First-principles data

[DFT-HSE06] BaRuP(101) surface [P4/nmm], 3.7 Å thick: density of states within about 0.2 eV of the Fermi level = 0.856 states/eV per atom
[DFT-PBEsol] BaPdGeSi2 [I4mm]: density of states within about 0.2 eV of the Fermi level = 0.341 states/eV per atom, shear modulus (Hill average) = 48.31 GPa, Young's modulus (Hill average) = 121.9 GPa, elastic constant C11 = 144.2 GPa, elastic constant C12 = 57.35 GPa, elastic constant C13 = 57.34 GPa
[DFT-HSE06] Ti2Pd2In(100) surface [P4/mbm], 11.0 Å thick: density of states within about 0.2 eV of the Fermi level = 0.604 states/eV per atom
[DFT-PBEsol] Ru7Co(11-20) surface [P-6m2], 5.4 Å thick: density of states within about 0.2 eV of the Fermi level = 1.532 states/eV per atom, spin polarisation near the Fermi level = -4.67 %, largest spin moment on one atom = 1.672 μB
[DFT-PBEsol] FeCoZn(110) surface [I4mm], 10.1 Å thick: density of states within about 0.2 eV of the Fermi level = 0.732 states/eV per atom, spin polarisation near the Fermi level = -36.99 %, largest spin moment on one atom = 2.611 μB
[DFT-HSE06] ZrPd4Zn5(110) surface [P4/mmm], 6.5 Å thick (remark: doubtful): density of states within about 0.2 eV of the Fermi level = 0.282 states/eV per atom
[DFT-HSE06] PdIn(100) surface [C2/m], 6.6 Å thick (remark: doubtful): density of states within about 0.2 eV of the Fermi level = 0.279 states/eV per atom
[r2SCAN+SOC] SrAu2Cu [R-3m]: density of states within about 0.2 eV of the Fermi level = 0.269 states/eV per atom, mean Fermi velocity = 7.782 10⁵ m/s